First-principles data

DFT-r2SCAN gives SrLaMgTaO₆ (space group No. 7) (T/K = 300) a lattice heat conductivity of 3.5 W/mK, a monoisotopic lattice thermal conductivity of 3.5 W/mK, a κ_L at 100 nm grain size of 2.3 W/mK, a thermal diffusivity α (lattice only) of 1.3 mm²/s, a volumetric heat capacity at constant volume of 2.60 MJ/(m³ K) and a heat-capacity-weighted anharmonic phonon linewidth as a percentage of frequency of 2.8.
DFT-r2SCAN predicts that NiAlCr₄S₈ (space group No. 216) (T/K = 300) has a cubic-to-harmonic force ratio in percent at classical thermal displacements of 17, a percentage contribution of four-phonon processes to the scattering of heat-carrying phonons of 6 and a percentage contribution of tunneling to thermal conductivity of 1.
r2SCAN+U gives ZnNiF₄ (space group No. 2) (T/K = 300) an a-axis lattice thermal conductivity of a single 100 nm grain of 1.8 W/mK, a phonon thermal conductivity in the b direction inside one 100 nm grain of 1.6 W/mK and an intragrain lattice thermal conductivity along c for a grain size of 100 nm of 2.3 W/mK.
DFT-r2SCAN predicts that CaAl4O7 (space group C2/c) (at 600 K) has a κ_L along a of 4.6 W/mK, a b-axis lattice thermal conductivity of 4.3 W/mK and a phonon thermal conductivity parallel to c of 6.3 W/mK.
DFT-r2SCAN predicts that SrZnSbF (space group No. 129) (T/K = 300) (remark: These force constants put the top of the spectrum at 290 cm⁻¹, where frozen waves give 316, so the fit is doubtful) has a median group velocity of heat-carrying phonons along the direction of lowest thermal conductivity of 1.3 km s⁻¹ and a median heat-carrier lifetime in the least thermally conductive direction of 6.9 ps.
r2SCAN+U gives BaCaVO(PO₄)₂ (space group No. 14) (T/K = 300) a lattice heat conductivity of 1.4 W/mK, a monoisotopic lattice thermal conductivity of 1.4 W/mK, a κ_L at 100 nm grain size of 1.2 W/mK, a thermal diffusivity α (lattice only) of 0.62 mm²/s, a volumetric heat capacity at constant volume of 2.17 MJ/(m³ K) and a heat-capacity-weighted anharmonic phonon linewidth as a percentage of frequency of 2.7.
DFT-r2SCAN gives Ta₃S₂ (space group No. 39) (T/K = 600) an upper cut-off frequency enclosing 50% of the integrated spectral thermal conductivity κ(ω) of 55 cm-1 and an upper cut-off frequency enclosing 90% of the integrated spectral thermal conductivity κ(ω) of 136 cm-1.
r2SCAN with spin–orbit coupling predicts that mobile holes (h⁺) in Ca₅Al₂Sb₆ (space group No. 55) (remark: The undoped crystal's own electrons and holes change the coefficient by 10 μV/K or more up to 10¹⁹ per cm³ at 600 K and up to 10²⁰ at 900 K, and the second set's often at heavier doping and lower temperature too. Those values hang on the gap, and on giving electrons and holes the same relaxation time. r2SCAN usually makes a gap too narrow. HSE06 gives these bands a gap of 0.55 eV) has a maximum S²σ/τ at 300 K of 11 ×10¹⁰ W/(m K² s), a maximum S²σ/τ at 600 K of 19 ×10¹⁰ W/(m K² s) and a maximum S²σ/τ at 900 K of 23 ×10¹⁰ W/(m K² s).